Q: What does ωB97M-V//ωB97X-D3(BJ) give for gaseous Al(C5Me5)Me2 (name: dimethyl(pentamethylcyclopentadienyl)aluminium) (remark: the ion is at best metastable)?
A: The Al 3p component of the MO hosting the attached electron after anion rearrangement is 52 %, the Al 3s component of the MO hosting the attached electron after anion rearrangement is 16 %, the C 2p component of the MO hosting the attached electron after anion rearrangement is 12 %, the H 1s component of the MO hosting the attached electron after anion rearrangement is 7 %, the C 2s component of the MO hosting the attached electron after anion rearrangement is 4 % and the fraction of the rearranged anion's excess-electron orbital lying outside the occupied free-atom shells is 9 %.